DFT results

At the GFN1-xTB (tight binding) level, In2AlP2As in P3m1 (remark: without LO-TO splitting) shows a maximum zone-center phonon frequency (no LO-TO splitting) of 408 cm^-1.